{"compound": "bond scission of adsorbed CH2CHCCH2O that gives CHCHCCH2O* and H* on ruthenium (10-15)", "method": "optB88-vdW//rev-vdW-DF2", "remark": "not checked against measurements", "ΔrE for separately adsorbed species [eV]": -0.35}